LAK on r2SCAN geometries run on amorphous InGaZnO4, O atom (bonded to 3 In and 1 Ga; to 2 In and 1 Ga without the defect; 3.35 Å from the defect) at interstitial H (charge -1; as a hydroxyl; nearest metals Zn at 2.3 Å, Ga at 2.5 Å, Zn at 2.8 Å, Ga at 2.9 Å and Ga at 3.2 Å) (remark: such values missed their lab check; a learned potential made the glass; it may ionize in a larger cell; metals trap two of the electrons, and in HSE06 such forms are almost never as stable as charge +1; includes a lasting rearrangement of the glass) finished: ¹⁷O quadrupolar coupling constant C_Q = 3.99 MHz
TASK run on hydrogen interstitial near the heterointerface of an amorphous HfO2 film on amorphous InGaZn4O7, 1.1 Å into the amorphous InGaZn4O7 from interface 1, bonded to 1 O at charge +1, bonded to 1 Hf + 1 Zn at charge -1 (remark: one site in one model; one charge is only metastable; the glass itself may hold the carrier; the same calculation in HSE06 missed its lab check) finished: thermodynamic transition level ε(+1/-1) relative to the valence band maximum of amorphous InGaZn4O7 = 2.50 eV
HSE06 hybrid DFT run on NbRh (space group Pmma) (remark: not checked against measurements; the lattice has imaginary phonons at 295 K in one or more functionals) finished: ρ₀λ product along a (constant mean free path approximation) = 12.5 ×10⁻¹⁶ Ω m², ρλ along the b axis at constant λ = 6.74 ×10⁻¹⁶ Ω m², c-axis ρ₀λ figure of merit in the constant-mean-free-path approximation = 7.84 ×10⁻¹⁶ Ω m², direction-averaged ρ₀λ product (constant mean free path approximation) = 8.43 ×10⁻¹⁶ Ω m²
ωB97M-V/SMD//B3LYP-D4 run on breaking of the Ge-O bond in a cluster model of GeO2, Ge(OH)F2-OGe(OH)3, on reaction with HF2⁻ in the aqueous phase, 3 further explicit waters, etchant at 1 mol/L, associative path (remark: this method missed its lab check) finished: effective activation Gibbs energy at 25 °C (maximum rise above the lowest preceding minimum, reactants and off-path minima included) = 39.0 kJ/mol, per-bond log10 TST rate (rate in s⁻¹) for 1 M etchant at T = 25 °C = 6.0
DD-PBE0 on r2SCAN geometries run on extra Al atom in OSG (SiCOH) in which one quarter of the bridges are CH2, Fermi level at mid-gap (remark: not checked against measurements; the glass is a bond-switching model) finished: energetically favoured charge state = 1 e
r2SCAN on r2SCAN+rVV10 geometries run on bare AlN(10-10), F atom (bonded to Si; one of 2 alike) of intact adsorbed SiF4, coverage 1.08 per nm² (remark: at best metastable, as a reacted form is lower; less sure, as electrons probably drifted into a level that the hole pulls down) finished: q_Bader(F) with the core hole (hole charge included) = -0.03 e, adsorbate Bader electron gain in the core-hole state (overstates charge transfer) = 0.22
scalar-relativistic CCSD(T) run on an isolated pair of neutral Ne and Co atoms, lowest electronic state found, relative to the separate atoms (remark: not checked against measurements) finished: E_int at R = 2 Å = 0.929 eV, E_int at R = 2.2 Å = 0.576 eV, E_int at R = 2.4 Å = 0.353 eV, E_int at R = 2.6 Å = 0.210 eV
transition-state theory on optB88-vdW//r2SCAN+rVV10 run on bare Cu(111), reaction C2H5* + H2 → C2H6 + H* at a full inhibitor layer of iodoethane (bound by EtI → C2H5* + I*; 2.7 per nm²), 1.48 nm² cell, gas at 10 Pa (remark: r2SCAN+rVV10 missed its lab check on layers' densities and losses) finished: base-10 logarithm of the per-site net rate in s⁻¹ at 150 °C, assuming no competing reactions = -5.8, base-10 logarithm of the per-site net rate in s⁻¹ at 250 °C, assuming no competing reactions = -4.1, base-10 logarithm of the per-site net rate in s⁻¹ at 350 °C, assuming no competing reactions = -2.9, base-10 logarithm of the per-site net rate in s⁻¹ at 450 °C, assuming no competing reactions = -2.1
rev-vdW-DF2 run on reaction Si2H6* + Cl* → SiH3SiH2* + HCl* on Rh(111) precovered with 6.0 Cl per nm², 1.01 nm² cell (remark: not checked against measurements; it may split as it lands; a bond is so stretched that an adsorbate may be little more than its pieces; an adsorbed state may be short-lived) finished: ΔE_rxn (species adsorbed separately) = -2.40 eV
r2SCAN meta-GGA run on molybdenite (molybdenum(IV) sulfide) (space group No. 194), C-for-S substitution (CS), 2H polytype, at the measured lattice, charge 0, C3v symmetry, atom: the defect's C, with 3 Mo as neighbours finished: Einstein wavenumber ν̃_E in the stiffest direction with the remaining atoms held fixed = 605 cm⁻¹, ν̃_E (intermediate-stiffness axis, all other atoms fixed) = 597 cm⁻¹, Einstein wavenumber along the softest principal axis (all other atoms fixed) = 569 cm⁻¹
rev-vdW-DF2 run on supported Ir_5 cluster on bare m-HfO2(-111), lowest form found, unreacted with the surface (remark: the same calculation in r2SCAN+rVV10 missed its lab check) finished: energy per atom relative to the bulk metal = 2.44 eV, binding energy per atom relative to free atoms (positive = bound) = 5.27 eV
HISS run on interstitial F in amorphous In-Ga-Zn-O with an In:Ga:Zn atomic ratio of 2:2:1, at a site where it rests at charge -1 as a fluoride ion, with F bonded to Zn at 2.09 Å, In at 2.27 Å, In at 2.32 Å, Fermi level at the conduction band minimum, against ½F2 (remark: a learned potential made the glass; not checked against measurements; one site in one model) finished: formation energy at charge -1 = -3.99 eV